Computed values

Crystal	Space group	Case	Theory	Remark	Result
Ta-Co compound TaCo₂	Fd-3m	point defect In_{Co}, 1-in-16 replacement	PBEsol	doubtful	net spin moment of the cell 0.307 μB
RbCrO₃Cl	P2₁/c	point defect Liᵢ×, supercell size: 24 atoms	LDA	-	net spin moment of the cell 1 μB; largest spin moment on one atom 0.404 μB
strontium copper fluoride SrCuF₄	I4/mcm	point defect V_{Sr}×, supercell size: 24 atoms	r2SCAN	doubtful	net spin moment of the cell 2 μB
B₅N₃P₂	Imm2	point defect V_{B}× (next to 3 N), supercell size: 70 atoms	LDA	-	net spin moment of the cell 1 μB; largest spin moment on one atom 0.502 μB